Simulation summary

Task: estimate the r2SCAN+DMFT at 600 K with a fixed double counting, paramagnetic result for Fe3Pt4Cu (P4/mmm).
Answer: paramagnet's gap by DMFT 0.0 eV, instantaneous local moment by DMFT 2.793 μB and lasting local moment by DMFT 2.54 μB

Task: estimate the r2SCAN+DMFT at 600 K with a fixed double counting, paramagnetic result for Ti6C5 (C2/m).
Answer: paramagnet's gap by DMFT 0.0 eV, mass enhancement by DMFT 1.10, electronic heat capacity coefficient γ by DMFT, per formula unit 7.0 mJ/(mol K²), instantaneous local moment by DMFT 1.496 μB and lasting local moment by DMFT 0.05 μB

Q: What does r2SCAN+DMFT at 600 K with a fixed double counting, paramagnetic give for Sr2NiCu (P63/mmc)?
A: The paramagnet's gap by DMFT is 0.0 eV, the mass enhancement by DMFT is 1.06, the electronic heat capacity coefficient γ by DMFT, per formula unit is 8.1 mJ/(mol K²), the largest instantaneous local moment along one axis by DMFT is 0.81 μB and the paramagnet's largest lasting local moment along one axis by DMFT is 0.04 μB.

Q: What does PBEsol+DMFT at 600 K with a fixed double counting, paramagnetic give for tetragonal CuCr2O4 (I41/amd) (double counting: fixed, bands: pbesol, kelvin: 600) (remark: perhaps too narrow)?
A: The paramagnet's gap by DMFT is 0.88 eV.

When Cu2MnAl (Fm-3m) is measured, the band gap is 0 eV (Heusler, metallic, no gap).
Task: estimate the r2SCAN+DMFT at 600 K with a fixed double counting, paramagnetic result for Cu2MnAl Heusler alloy (Fm-3m).
Answer: paramagnet's gap by DMFT 0.0 eV, largest instantaneous local moment along one axis by DMFT 3.41 μB and paramagnet's largest lasting local moment along one axis by DMFT 3.20 μB

Q: What does PBEsol+DMFT at 600 K with a fixed double counting, paramagnetic give for HfTi3N4 (hafnium titanium nitride) (Cmmm) (double counting: fixed, bands: pbesol, kelvin: 600)?
A: The paramagnet's gap by DMFT is 0.0 eV, the mass enhancement by DMFT is 1.21, the electronic heat capacity coefficient γ by DMFT, per formula unit is 9.5 mJ/(mol K²), the paramagnet's largest lasting local moment along one axis by DMFT is 0.14 μB and the largest instantaneous local moment along one axis by DMFT is 1.464 μB.

Task: estimate the PBEsol+DMFT at 600 K with a fixed double counting, paramagnetic result for V5Ge (vanadium germanide) (Cmmm).
Answer: paramagnet's gap by DMFT 0.0 eV, mass enhancement by DMFT 1.29, electronic heat capacity coefficient γ by DMFT, per formula unit 16.6 mJ/(mol K²), instantaneous local moment by DMFT 1.895 μB and lasting local moment by DMFT 0.34 μB

Q: What does PBEsol+DMFT at 600 K with a fixed double counting, paramagnetic give for the Mg-Hf-Ni compound Mg3Hf2Ni2 (Cmmm)?
A: The paramagnet's gap by DMFT is 0.0 eV, the mass enhancement by DMFT is 1.05, the electronic heat capacity coefficient γ by DMFT, per formula unit is 7.9 mJ/(mol K²), the largest instantaneous local moment along one axis by DMFT is 1.03 μB and the paramagnet's largest lasting local moment along one axis by DMFT is 0.04 μB.